Calculated properties

gas-phase ion-pair formation e⁻ + BMe(NH2) → BMe⁺ + NH2⁻ + e⁻; ωB97M-V//ωB97X-D3(BJ) (remark: not checked against measurements); 0 K thermochemical limit for the reaction: 12.61 eV
missing O atom with 2 H atoms added, near the boundary of amorphous Al₂O₃ on amorphous InGa₃Zn₂O₈, d_int = 0.7 Å (in a-Al₂O₃, from interface #1); DFT (r2SCAN) (remark: one site in one model; one charge is only metastable; includes a wider rearrangement of the stack; the same calculation in HSE06 missed its lab check); +2/+1 CTL referenced to the VBM of amorphous InGa₃Zn₂O₈: 4.05 eV
CaAl₄ [I4/mmm], Al_Ca-V_Ca pair; PBEsol + transition-state theory with r²SCAN vibrations (remark: the same calculation in r2SCAN missed its lab check on diffusion in compounds; a lower path may exist); lg D of the defect itself, ⊥ c, 300 °C, D in cm² s⁻¹: -19.6
gas-phase dissociative electron attachment e⁻ + SiH(NMe2) → SiH⁻ + NMe2; CCSD(T)//ωB97X-D3(BJ) (remark: not checked against measurements); 0 K thermochemical limit for the reaction: 2.87 eV
SiN(CH₃)₂ adsorbate on (021)-oriented C49 TiSi₂ terminated by its Si plane (lattice constants a < c < b); rev-vdW-DF2 (remark: this method missed its lab check); formation energy with CH₄(g), NH₃(g), SiH₄(g) and H₂(g) as reference species: 0.54 eV
(111) surface of iridium with 25% of its fcc hollows occupied by oxygen in a 2×2 superstructure, surface O atom (bonded to H, and to Si of the adsorbate; 2.1 Å above the adsorbate-free surface's top heavy atom) beside reacted SiH3 (split into Si (on Ir and O), OH (with O from the slab, with no bond to the surface) and 2 × H (on Ir)), surface coverage 0.98 nm⁻²; r²SCAN+rVV10 (remark: other products may be lower); bond distance R(O–H): 0.96 angstrom; surface–adsorbate O–Si bond length: 1.61 angstrom
gas-phase reaction ScCl₃ + HI → ScCl₂I + HCl; ωB97X-D3(BJ); 298 K reaction entropy at 1 bar: 5.9 J/(mol K); ΣZPE(products) − ΣZPE(reactants): 2.5 kJ mol⁻¹
freestanding Hf₀.₅Zr₀.₅O₂ membrane with (100) faces and 6 cation layers, derived from the monoclinic P21/c polymorph, hafnium planes alternating with zirconium planes, each surface having 1 oxygen atom(s) per 27 Å² cell replaced with 2 chlorine atoms apiece; HSE06 on r²SCAN+rVV10 geometries (remark: not checked against measurements; the k-mesh can miss a band edge); χ (bulk CBM, two-surface average): 4.42 eV
gas-phase electron-impact dissociative ionization e + BH(AsH₃) → B(AsH₃)⁺ + H + 2e; PBE0-D3(BJ)//ωB97X-D3(BJ) (remark: not checked against measurements; a ground state's spin is unsure; a species has a lower, rearranged form; the neutral has a lower form); 0 K thermochemical limit for the reaction: 10.64 eV
gaseous AlMe(NH2), name: amido(methyl)aluminium; binary-encounter-Bethe (BEB) theory on Hartree-Fock orbitals with an ωB97M-V threshold (remark: not checked against measurements); Maxwell-averaged electron ionisation rate coefficient ⟨σv⟩ at Te = 2 eV: 7.6e-16 m³/s; Maxwell-averaged electron ionisation rate coefficient ⟨σv⟩ at Te = 3 eV: 3.9e-15 m³/s; Maxwell-averaged electron ionisation rate coefficient ⟨σv⟩ at Te = 5 eV: 1.8e-14 m³/s; Maxwell-averaged electron ionisation rate coefficient ⟨σv⟩ at Te = 10 eV: 7.6e-14 m³/s
formation of GeH₄ and Ge(OH)₂(GeH₃)(SiH₃) from H₂O and Ge(OH)(GeH₃)₂(SiH₃) in aqueous solution, 1 M undissociated species in pure water, implicit solvent only; ωB97M-V/C-PCM//B3LYP-D4 (remark: checked against only a few measurements); ΔrG(25 °C): -12.3 kJ mol⁻¹
wurtzite Al0.75Sc0.25N with Ga on 50% of the cation sites, stress-free, one quasi-random Ga24Sc12Al12N48 cell; DFT (r2SCAN) (remark: the same calculation in r2SCAN+rVV10 missed its lab check); ε∞,⊥: 5.34; electronic contribution-only relative permittivity ε∞,33, 3 ∥ c: 5.52
reaction C2H6* → 2 CH3* on Si-terminated hexagonal MoSi2(10-11); rev-vdW-DF2 (remark: this method missed its lab check; only an estimate, as no saddle converged); reaction barrier measured from the adsorbed reactant: 2.39 eV; transition-state energy relative to the gas-phase reactant: 2.14 eV
aqueous cleavage of the Si-Br bond of Si(SiH3)3-Br (a cluster model of silicon after a halogen's etch) by water (helped by F⁻), extra explicit waters: 3, etchant: 1 M, mechanism: associative; ωB97M-V/SMD//B3LYP-D4 (remark: this method missed its lab check); Gibbs free energy of the reactant complex relative to the separated reactants at 25 °C: 27.5 kJ mol⁻¹; ΔG of the adduct intermediate with respect to the separate reactants at 25 °C: 12.2 kJ mol⁻¹; relative free energy of the product complex (PC) at 25 °C, with the sum of the isolated reactants set to zero: -25.3 kJ mol⁻¹
Si-H bond cleavage in SiH₂(GeH₃)-H (SiGe cluster model) by aqueous HF₂⁻, extra explicit waters: 3, etchant: 1 M, mechanism: associative; PBE0-D3(BJ)/SMD//B3LYP-D4 (remark: this method missed its lab check); Gibbs energy of activation at 25 °C taken as the largest increase from the reactants or any preceding minimum: 72.6 kJ mol⁻¹; common logarithm of the transition-state theory (TST) rate per bond per second in 1 molar etchant at 25 °C: 0.1
pentatitanium trisilicide [P6₃/mcm], silicon vacancy; PBEsol + defect scattering theory (remark: not checked against measurements; only the initial slope, as a whole at.% may add far less; may not be converged with the cell's size; it's magnetic in only some functionals); Tr(Δρ0)/(3c) (c → 0): 57.4 μΩ cm per at.%
dehydrated a-SiO₂ surface carrying free OH groups (1.4 per nm²) alongside strained, exposed Si atoms, Cl atom (in Cl5Ta; bonded to Ta; Cl-Ta 2.32 Å; one of 3 alike) of reacted TaCl5 (inserted into a surface Si-O bond), surface coverage 0.69 nm⁻²; r²SCAN ΔSCF on r²SCAN+rVV10 geometries (remark: its lab check passed, but had no case like this; one small patch, and a learned potential made the glass; the surface is metastable, as it has a lower form; other products may be lower); Cl 2p3/2 core-level binding energy (CLBE, from the surface's pre-adsorption vacuum level, aligned to one measured peak): 204.45 eV
β-Si3N4(0001) with 6.0 NH2 and 6.0 NH per nm², Br atom (bonded to Br, and to N of the surface; accepting an H bond from N) of intact adsorbed Br2, coverage 0.67 per nm²; r²SCAN ΔSCF on r²SCAN+rVV10 geometries (remark: its lab check passed, but had no case like this; less sure, as electrons probably drifted into a level that the hole pulls down); Br 3d5/2 core-level binding energy (CLBE, from the surface's pre-adsorption vacuum level, aligned to one measured peak): 73.84 eV
amorphous In-Ga-Zn oxide (In:Ga:Zn = 5:1:6), In atom (bonded to 5 O at 2.14 to 2.32 Å), defect-free, quenched sample 4; LAK on r²SCAN geometries (remark: such values missed their lab check, which had only other elements; a learned potential made the glass); indium-115 quadrupolar coupling C_Q: 176 MHz
Ti-doped tetragonal Hf₀.₅Zr₀.₅O₂ (P42/nmc) with 6.25% of the cation sites substituted, epitaxial constraint: polar phase (111), biaxial strain -1%, orientation of lowest energy for this phase, 1 SQS, Hf₁₅Zr₁₅Ti₂O₆₄; DFT (LDA) (remark: not checked against measurements; the tetragonal cell is distorted, and is tetragonal only on average); average ion-clamped dielectric constant ε∞: 5.43
hafnia [Pca2₁], nitrogen substituting for oxygen, charge +2, spin 1/2, on the O site with 3 Hf at a mean 2.10 Å, about C1 symmetry, nucleus: O with 4 Hf at 2.13 to 2.28 Å, 2.49 Å from the atom with the most spin; hybrid DFT (HSE06) (remark: the electron may be partly the host's own); p-orbital spin population in the atom's PAW sphere: 0.011 electrons
Si2N2O [Cmc21], Fe on Si's site, charge -2, spin 2, about C1 symmetry, nucleus: N with 2 Si at 1.64 Å and 1 Fe at 1.98 Å, 1.98 Å from the atom with the most spin; r²SCAN on HSE06 geometries; quadrupolar coupling constant CQ for nitrogen-14: 0.90 MHz; Voronoi atomic spin population ρ: 0.067 electrons
hafnium [P6₃/mmc], bound vacancy–oxygen pair, vacancies in thermal equilibrium, H₂O and H₂ partial pressures of 1 bar each, neglecting compound formation; DFT (r2SCAN) (remark: not checked against measurements; a site further from the vacancy may bind it more; beyond the dilute limit, so only a formal value); base-10 logarithm of the solid solubility of oxygen at 100 °C in atoms per matrix atom: 15.3; base-10 logarithm of the solid solubility of oxygen at 400 °C in atoms per matrix atom: 7.9; base-10 logarithm of the solid solubility of oxygen at 800 °C in atoms per matrix atom: 4.7
clean W(110), Mo(C6H6)2 adsorbed on a full inhibitor layer of butanethiol (bound by BuSH → C4H9* + S* + ½ H2; 2.7 per nm²), cell footprint 1.48 nm²; r²SCAN+rVV10; shortest intermolecular H···H contact (molecule to inhibitor): 2.13 angstrom; vertical distance of the precursor's Mo above the undisturbed layer's highest heavy atom: 1.7 angstrom; q_Bader of the adsorbed molecule: 0.12 e
Si₂Cl₆ adsorbate on a clean InP(110) substrate, coverage 0.68 per nm², reacted: split into Si2Cl5 (on P) and Cl (on In), 1 Si-Cl bond opened; HSE06-D3//r²SCAN+rVV10 (remark: the same calculation in r2SCAN+rVV10 missed its lab check; other products may be lower); reactive adsorption energy from the gas (negative if exothermic): -2.09 eV
interstitial H in a non-crystalline In-Ga-Zn mixed oxide (In:Ga:Zn = 2:3:1 by moles of metal), mean over samples; HSE06 + transition-state theory with r²SCAN prefactors (remark: a learned potential made the glass; the activation energy is too high, to judge by measurements); lg(D / cm² s⁻¹) at 100 °C, Fermi level at EC, with trapping at charge -1: -19.4; lg(D / cm² s⁻¹) at 200 °C, Fermi level at EC, with trapping at charge -1: -15.7; lg(D / cm² s⁻¹) at 300 °C, Fermi level at EC, with trapping at charge -1: -13.2; lg(D / cm² s⁻¹) at 400 °C, Fermi level at EC, with trapping at charge -1: -11.5
amorphous gallium-zinc oxide (1:2 Ga:Zn), Ga atom (bonded to 4 O; 3.40 Å from the defect) at interstitial H (charge +1; as a hydroxyl; nearest metals Zn at 2.3 Å, Zn at 2.4 Å, Ga at 2.5 Å, Zn at 2.5 Å and Zn at 2.6 Å); DFT (r2SCAN) (remark: such values missed their lab check; a learned potential made the glass); gallium-71 quadrupolar coupling C_Q: 9.0 MHz; EFG asymmetry parameter η: 0.81
amorphous indium-gallium oxide (1:1 In:Ga), O atom (bonded to 1 In and 2 Ga; 3.04 Å from the defect) at an O vacancy (charge 0; the missing O was bonded to 1 In and 2 Ga; nearest metals Ga at 1.6 Å, In at 1.6 Å, Ga at 2.7 Å, Ga at 3.0 Å and In at 3.2 Å); LAK on r²SCAN geometries (remark: such values missed their lab check; a learned potential made the glass; the sign means little, as η is near 1); NQCC C_Q for ¹⁷O: 3.28 MHz
silicon (100)-(2×1) surface in which every dimer carries one OH group and one hydrogen atom (OH always on the same side of the row), reaction O-H* + MoO2Cl2 → O-MoO2Cl* + HCl, at a gas pressure of 10 Pa, in a 1.18 nm² simulation cell; transition-state theory on HSE06-D3(BJ)//r²SCAN+rVV10 (remark: r2SCAN+rVV10 missed its lab check on sticking probabilities); log10 of the net rate per site in s⁻¹ at 150 °C, ignoring competing reactions: 2.8; log10 of the net rate per site in s⁻¹ at 250 °C, ignoring competing reactions: 2.0; log10 of the net rate per site in s⁻¹ at 350 °C, ignoring competing reactions: 1.5; log10 of the net rate per site in s⁻¹ at 450 °C, ignoring competing reactions: 1.2
a shorted capacitor of wurtzite GaN (0001) between RhAl(110) electrodes, 8 cation planes thick, CsCl-type RhAl strained to fit the film, abrupt single-domain model, at the interface that the polarization points away from; r²SCAN+rVV10 (remark: not checked against measurements; the electrode is strained by up to 7.4%); height of the first electrode layer above the film's outermost cations: 2.75 angstrom; buckling of the first electrode layer: 0.87 angstrom; net Bader charge on the half of the electrode adjacent to the interface: 5.76 e/nm²; ⟨q_Bader⟩ of the film's outermost N atoms: -1.71 e; z(outermost N) − z(outermost cations) in the film (z pointing outward): 0.69 angstrom
[CaF(OH)(H₂O)₆] in aqueous solution, distorted square antiprismatic, singlet; ωB97M-V/SMD//B3LYP-D4 with no outer waters; Wiberg bond index (WBI) between Ca and F: 0.06; Wiberg index W_Ca–OH: 0.06; lowest Ca–O(H2O) WBI: 0.04; max Wiberg BO for Ca–aqua bonds: 0.06
*Ni(PF₃)₄ → *Ni(PF₃)₃ + *PF₃ on NiSi(111) (Ni/Si-terminated, Si precoverage 13.0 nm⁻²), 1.54 nm² of surface per periodic cell; rev-vdW-DF2 (remark: the surface itself rearranges; the search may have missed a lower arrangement of the layer); breaking Ni-P bond distance at the TS: 2.51 angstrom; magnitude of the imaginary frequency at the transition state in the rigid-slab approximation: 89 cm^-1; q_Bader(ads) at the TS: -0.23 e; zero-point energy contribution to the forward activation barrier: -0.05 eV